Computed values

WC-type TaC(11-20) (P-6m2), 7.6 Å thin film by DFT-PBEsol (remark: doubtful) → density of states N(E) averaged over approximately E$_{F}$ ± 0.2 eV 0.332 states/eV per atom
half-Heusler LuAuSn(110), 7.1 Å thin film by DFT-PBE → density of states N(E) averaged over approximately E$_{F}$ ± 0.2 eV 0.954 states/eV per atom
ZnTi$_{4}$As$_{4}$Se(001) (I4/mmm), 10.1 Å thin film by DFT-PBEsol → density of states N(E) averaged over approximately E$_{F}$ ± 0.2 eV 0.742 states/eV per atom
TaWSe4 (Pmmn), sheet, 1 layer by PBE+D3(BJ) → density of states N(E) averaged over approximately E$_{F}$ ± 0.2 eV 0.566 states/eV per atom
ZrCuSiAs(100) (P4/nmm), 5.5 Å thin film by optB88-vdW → density of states N(E) averaged over approximately E$_{F}$ ± 0.2 eV 0.625 states/eV per atom
Hf$_{2}$CN(10-10) (P-3m1), 8.2 Å thin film by DFT-r2SCAN → density of states N(E) averaged over approximately E$_{F}$ ± 0.2 eV 0.523 states/eV per atom
TaNiB$_{2}$(001) (Pnma), 8.1 Å thin film by DFT-PBEsol → density of states N(E) averaged over approximately E$_{F}$ ± 0.2 eV 0.539 states/eV per atom
Pt2Mo-type MoNi$_{2}$(110) (Immm), 8.4 Å thin film by DFT-PBEsol → density of states N(E) averaged over approximately E$_{F}$ ± 0.2 eV 0.775 states/eV per atom
W3Ag (Cmmm), (010) surface, 8.8 Å film by r2SCAN+rVV10 → density of states N(E) averaged over approximately E$_{F}$ ± 0.2 eV 0.779 states/eV per atom
Nb$_{5}$V$_{2}$(100) (C2/m), 13.9 Å thin film by DFT-PBEsol → density of states N(E) averaged over approximately E$_{F}$ ± 0.2 eV 1.308 states/eV per atom
AgAuIn$_{2}$O$_{4}$ (P-6m2) by DFT-PBEsol (remark: doubtful) → density of states N(E) averaged over approximately E$_{F}$ ± 0.2 eV 0.082 states/eV per atom
NbWS$_{4}$ (Pm), two-dimensional crystal, N = 2 layers by PW91 → density of states N(E) averaged over approximately E$_{F}$ ± 0.2 eV 0.483 states/eV per atom